Computed values

ordered Mg0.5Cd0.5S (I-42d) by r²SCAN (remark: signs depend on the cell's orientation) → piezoelectric strain coefficient (d14) 10.7 pC/N, piezoelectric strain coefficient (d36) 10.2 pC/N
LaNiBi (F-43m), at 600 K by r²SCAN → frequency below which heat is carried in 100 nm grains (50%) 65 cm-1, frequency below which heat is carried in 100 nm grains (90%) 91 cm-1
Ba5Nb4O15 (P-3m1) by r²SCAN → thermal pressure at 300 K (a) 4.8 MPa/K, thermal pressure at 300 K (b) 4.8 MPa/K, thermal pressure at 300 K (c) 4.2 MPa/K
CuCo2(AsO4)2 (P-1) by r²SCAN+U → rms displacement at 298 K (Cu, a) 0.071 Å, rms displacement at 298 K (Cu, b) 0.083 Å, rms displacement at 298 K (Cu, c) 0.103 Å, rms displacement at 298 K (Co, a) 0.092 Å, rms displacement at 298 K (Co, b) 0.089 Å, rms displacement at 298 K (Co, c) 0.085 Å
Y4OsBr4 (C2/c) by r²SCAN+rVV10 → rms displacement at 298 K (Br, a) 0.117 Å, rms displacement at 298 K (Br, b) 0.114 Å, rms displacement at 298 K (Br, c) 0.119 Å
KLi2As (Pmmn), at 300 K by r²SCAN → median free path (heat carriers) 14 nm, median speed (heat carriers) 2.3 km/s, median lifetime (heat carriers) 5.8 ps
SrV2(P2O7)2 (P-1), at 600 K by r²SCAN+U → cubic forces at classical thermal displacements percent of harmonic 19, four phonon percent of heat carrying phonons scattering 24, tunnelling percent of conductivity 39
CaYCuSeS2 (Cmcm), holes by HSE06 with spin–orbit coupling → Seebeck coefficient at 300 K (doping 1e+18 per cm³) 529 μV/K, Seebeck coefficient at 300 K (doping 1e+19 per cm³) 336 μV/K, Seebeck coefficient at 300 K (doping 1e+20 per cm³) 173 μV/K, Seebeck coefficient at 300 K (doping 1e+21 per cm³) 59 μV/K
InSbO4 (P21/c) by HSE06 → electronic permittivity 3.93, refractive index 1.98, birefringence 0.086, reflectance below the gap 0.109, electronic polarisability 8.65 Å³ per formula unit
MnFe2Co3 (P4/mmm) by r²SCAN → highest mode slope 2.4 cm-1/GPa, highest mode Gruneisen parameter 1.49, least Gruneisen parameter of modes from 50 cm-1 1.4, bulk modulus 205 GPa
MgGa2SnAs4 (I-42m), electron carriers by HSE06 with spin–orbit coupling → Seebeck coefficient at 900 K (doping 1e+18 per cm³) -356 μV/K, Seebeck coefficient at 900 K (doping 1e+19 per cm³) -197 μV/K, Seebeck coefficient at 900 K (doping 1e+20 per cm³) -133 μV/K
CuAlSeS (Cc), at 300 K by r²SCAN → cubic forces at classical thermal displacements percent of harmonic 20, four phonon percent of heat carrying phonons scattering 11, tunnelling percent of conductivity 2
Li4UO5 (I4/m), electron carriers by HSE06 with spin–orbit coupling (remark: The electrons are so heavy that they may hop rather than move in bands, which the calculation assumes) → Seebeck coefficient at 600 K (doping 1e+18 per cm³) -858 μV/K, Seebeck coefficient at 600 K (doping 1e+19 per cm³) -660 μV/K, Seebeck coefficient at 600 K (doping 1e+20 per cm³) -461 μV/K, Seebeck coefficient at 600 K (doping 1e+21 per cm³) -260 μV/K
CaSiTeO6 (P312), at 600 K by r²SCAN → lattice thermal conductivity (a) 7.9 W/(m K), lattice thermal conductivity (b) 7.9 W/(m K), lattice thermal conductivity (c) 3.0 W/(m K)
GaTa(PO4)2(SO4) (Cc) by r²SCAN → largest electrons' part of the Pockels coefficient 1.07 pm/V
La3GdO (Pm-3m) by PBEsol → current weighted mean free path at 300 K 3.7 nm, size of the currents spin polarisation 0.0 %
TlZrF5 (P21/c), holes by r²SCAN with spin–orbit coupling → Seebeck coefficient at 900 K (doping 1e+18 per cm³) 759 μV/K, Seebeck coefficient at 900 K (doping 1e+19 per cm³) 561 μV/K, Seebeck coefficient at 900 K (doping 1e+20 per cm³) 363 μV/K, Seebeck coefficient at 900 K (doping 1e+21 per cm³) 172 μV/K
MgMnCr4Se8 (F-43m), at 300 K by r²SCAN → frequency below which heat is carried (50%) 48 cm-1, frequency below which heat is carried (90%) 99 cm-1
C2AS (P21) by r²SCAN → electron Frohlich coupling 2.65, electron polaron binding 167 meV, electron polaron mass 0.81 m_e, hole Frohlich coupling 8.16, mean longitudinal polar phonon 61 meV
Ba2Ca2Bi2Se (I4/mmm), electrons by HSE06 with spin–orbit coupling → highest power factor over relaxation time (with a coefficient of at least 100 microvolt per K, 900 K) 13 ×10¹⁰ W/(m K² s)
CaScPt2 (P4/mmm) by r²SCAN → plasma energy (a) 6.3 eV, plasma energy (c) 6.3 eV
CaZnGe2O6 (C2/c), at 300 K by r²SCAN → lattice thermal conductivity within one 100 nm grain (a) 3.4 W/(m K), lattice thermal conductivity within one 100 nm grain (b) 3.3 W/(m K), lattice thermal conductivity within one 100 nm grain (c) 5.1 W/(m K)
ordered Cd0.75Zn0.25Te (I-42m), positive charge carriers (holes) by HSE06 with spin–orbit coupling → Seebeck coefficient at 600 K (doping 1e+18 per cm³) 558 μV/K, Seebeck coefficient at 600 K (doping 1e+19 per cm³) 361 μV/K, Seebeck coefficient at 600 K (doping 1e+20 per cm³) 177 μV/K, Seebeck coefficient at 600 K (doping 1e+21 per cm³) 59 μV/K
BaCaZnSb2 (Cmc21), positive charge carriers (holes) by HSE06 with spin–orbit coupling → highest power factor over relaxation time (300 K) 3.4 ×10¹⁰ W/(m K² s), highest power factor over relaxation time (600 K) 11 ×10¹⁰ W/(m K² s), highest power factor over relaxation time (900 K) 21 ×10¹⁰ W/(m K² s)
AuInSnS3 (Cmcm), electron carriers by HSE06 with spin–orbit coupling → highest power factor over relaxation time (300 K) 13 ×10¹⁰ W/(m K² s), highest power factor over relaxation time (600 K) 33 ×10¹⁰ W/(m K² s), highest power factor over relaxation time (900 K) 53 ×10¹⁰ W/(m K² s)
lithium nitrate (R-3c), positive charge carriers (holes) by HSE06 with spin–orbit coupling → Seebeck coefficient at 600 K (doping 1e+18 per cm³) 894 μV/K, Seebeck coefficient at 600 K (doping 1e+19 per cm³) 695 μV/K, Seebeck coefficient at 600 K (doping 1e+20 per cm³) 497 μV/K, Seebeck coefficient at 600 K (doping 1e+21 per cm³) 297 μV/K
rubidium tetraperoxotantalate (I-42m) by r²SCAN → strongest Raman line 901 cm-1, strongest Raman line percent of area 28, strongest Raman line efficiency 70 ×10⁻⁹ per cm per sr, total Raman efficiency 240 ×10⁻⁹ per cm per sr, mean electronic permittivity 2.61
AgInTeS (Cc), at 300 K by r²SCAN+rVV10 → frequency below which heat is carried (50%) 20 cm-1, frequency below which heat is carried (90%) 69 cm-1
Na4WO5 (P-1) by r²SCAN → mean phonon frequency (Na) 220 cm-1, mean phonon frequency (W) 183 cm-1, mean phonon frequency (O) 443 cm-1
Y2Si2O7 (P21/m) by r²SCAN → mean on site force constant (Y) 224 N/m, mean on site force constant (Si) 751 N/m, mean on site force constant (O) 303 N/m
AgCoPdO4 (Imma) by r²SCAN+U → vibrational free energy (50 K) 71 meV/atom, vibrational free energy (100 K) 69 meV/atom, vibrational free energy (200 K) 61 meV/atom, vibrational free energy (298 K) 46 meV/atom, vibrational free energy (600 K) -35 meV/atom, vibrational free energy (1000 K) -198 meV/atom
K3Sc3SnS8 (R-3m) by r²SCAN → highest phonon frequency 373 cm-1, highest longitudinal phonon frequency at gamma 373 cm-1, mean phonon frequency 196 cm-1, Debye temperature of the mean phonon frequency 376 K, widest phonon gap 0 cm-1, zero point energy 36.4 meV/atom